DFT results

compound & symmetry & case & functional & remark & result & lab value \\
\hline
lithium tetrafluoroaluminate (LiAlF$_{4}$) & - & (110) slab, thickness t ≈ 9 Å & r2SCAN & - & ionization potential 10.14 eV & - \\
RuTiO$_{4}$(010) slab & Cmmm & 9.9 Å thick layer & r2SCAN & - & E$_{vac}$ − E$_{F}$ 5.90 eV & - \\
aluminum nitride (AlN) & - & (11$\bar{2}$0) facet, 7.8 Å thick layer & r2SCAN+D4 & - & ionization potential 5.83 eV & AlN (P63mc): ionisation energy = 9.5 eV (air-exposed epitaxial film, unchanged after sputter and anneal, synchrotron ARUPS) \\
BiY$_{4}$Sb$_{3}$ & Pm$\bar{3}$m & - & AM05 & doubtful: it includes the strain energy of another functional's geometry & heat of formation -1.09 eV per atom & - \\
elemental silver (Ag) & - & - & PBE & - & electronic density of states near the Fermi level (within about 0.4 eV) 0.269 states/eV per atom; G$_{VRH}$ 27.60 GPa; VRH-averaged elastic modulus E 75.04 GPa; elastic modulus C$_{11}$ 105.3 GPa; elastic modulus C$_{12}$ 80.87 GPa; elastic modulus C$_{44}$ 47.17 GPa & shear modulus = 30 GPa (fcc), Young's modulus = 82.7 GPa (isotropic), C11 = 124 GPa (single crystal, 300 K), C12 = 89.4 GPa (single crystal), C44 = 46.1 GPa (single crystal) \\
AlCuAg & Imm2 & V$_{\mathrm{Al}}^{0}$, 27-atom host supercell, chemical potentials taken from the elemental phases & LDA & doubtful: it includes the strain energy of another functional's geometry & energy of formation 1.81 eV & - \\
Cd$_{3}$SeTe$_{2}$(010) slab & Imm2 & 20.6 Å thick layer & HSE06@PBE & - & E$_{vac}$ − E$_{CBM}$ 4.26 eV & - \\
rutile hafnium dioxide(100) slab & - & 7.2 Å thick layer & PBE & doubtful: it includes the strain energy of another functional's geometry & surface energy 1.30 J/m2 & - \\
TaVO$_{4}$(100) slab & Cmmm & 13.1 Å thick layer & PBEsol & - & ⟨d$_{NN}$⟩ 1.913 angstrom; film thickness measured between the outermost atomic centers 12.42 angstrom; minimum distance between any two atoms 1.785 angstrom & - \\
Cd$_{2}$Hg$_{2}$Lu$_{3}$Eu & P$\bar{4}$m2 & - & PBE & - & density 10.50 g/cc; ⟨d$_{NN}$⟩ 3.191 angstrom; unit cell dimension a 5.241 angstrom; cell parameter along the c axis 7.503 angstrom; average bond length from Eu to its 8 closest atoms 3.279 angstrom; average bond length from Lu to its 8 closest atoms 3.205 angstrom & - \\
Ti$_{4}$Hf$_{2}$SiGeO$_{16}$ & I222 & - & PBEsol & doubtful & directionally averaged hole effective mass (harmonic mean) 1.990 m0 & - \\
titanium orthosilicate (TiSiO$_{4}$) & Cmmm & - & LAK & - & m$_{e}$* 0.94 m0 & - \\
HfSSe & C2/m & - & LDA & doubtful: the gap is so narrow that the bands may be inverted & m$_{e}$* 0.39 m0 & - \\
VTiO$_{4}$ & Cmmm & - & PBEsol & - & electronic density of states near the Fermi level (within about 0.2 eV) 0.464 states/eV per atom; spin polarisation near the Fermi level 97.34 %; maximum spin magnetic moment on a single atom 0.917 Bohr magnetons & - \\
beta-antimony(III,V) oxide(110) slab & C2/c & 10.1 Å thick layer & PBE & doubtful: it includes the strain energy of another functional's geometry & surface energy 1.09 J/m2 & - \\
ZrHf$_{2}$Se$_{5}$Te & Cm & - & PET-OMat-S (machine-learned potential) & doubtful: it includes the strain energy of another functional's geometry & heat of formation -1.24 eV per atom & - \\
ordered In$_{0.5}$Ga$_{0.5}$P & R3m & Sn$_{\mathrm{In}}$ (site 2 of 2), in-plane biaxial strain of -1%, (0001) orientation (pseudocubic {111}), 1-in-8 substitution & PBE & - & unit cell dimension a 4.012 angstrom; cell parameter along the c axis 40.24 angstrom; average distance from the dopant site to its 4 nearest neighbors 2.556 angstrom; change in average atomic volume 0.480 % & - \\
ordered Ta$_{0.5}$Nb$_{0.5}$Al$_{3}$ & C2/m & Hg$_{\mathrm{Al}}$ (next to 8 Al, 2 Nb and 2 Ta), sublattice concentration 1/36 & r2SCAN & doubtful: it includes the strain energy of another functional's geometry & substitution energy 1.59 eV & - \\
NbSi$_{2}$C$_{3}$ & Cmc2$_{1}$ & - & MACE-MPA-0 (machine-learned potential) & - & G$_{VRH}$ 85.61 GPa; VRH-averaged elastic modulus E 218.4 GPa; maximum phonon frequency at Γ (simulation cell) 576.9 1/cm & - \\
W$_{3}$S$_{5}$Se & Cm & 2D sheet, 1L nanosheet & PBE+D3(BJ) & doubtful & ionization potential 5.42 eV & - \\
GaAl4As4P & I-4 & - & PBE+D3(BJ) & - & directionally averaged hole effective mass (harmonic mean) 0.238 m0 & - \\
Sr2LaFeO6 & R-3 & - & PBE & - & unit cell dimension a 5.950 angstrom; cell parameter along the c axis 13.93 angstrom & - \\
CoNiSi2 & P21 & (001) surface, 4.5 Å film & PBE & - & E$_{vac}$ − E$_{F}$ 4.73 eV & - \\
Sn$_{2}$CaSrO$_{6}$ & Fm$\bar{3}$m & - & revPBE & - & heat of formation -1.95 eV per atom & - \\
lutetium tantalate (LuTaO$_{4}$) & P2/c & (001) facet, 10.5 Å thick layer & PBE & - & calculated energy gap 3.60 eV & - \\
PtFeCo5Ni & Immm & - & PET-OMat-S (machine-learned potential) & - & bulk modulus B$_{0}$ 188 GPa & - \\
Na3Li2ReO6 & C2 & - & r2SCAN & - & heat of formation -1.99 eV per atom & - \\
ScBC & P6$_{3}$/mmc & - & PBEsol & - & electronic density of states near the Fermi level (within about 0.2 eV) 0.122 states/eV per atom & - \\
Sn$_{4}$Cu$_{8}$Ag$_{3}$Au & Cm & - & PBE & - & electronic density of states near the Fermi level (within about 0.4 eV) 0.297 states/eV per atom & - \\
TiGeSi & C2/c & (001) surface, 8.6 Å film & r2SCAN & - & electronic density of states near the Fermi level (within about 0.2 eV) 0.745 states/eV per atom & - \\
Al$_{2}$NP(11$\bar{2}$0) slab & R3m & 6.9 Å thick layer & r2SCAN & - & ionization potential 5.46 eV & - \\
TiMoN & Imma & (110) surface, 5.9 Å film & PBEsol & - & electronic density of states near the Fermi level (within about 0.2 eV) 0.802 states/eV per atom & - \\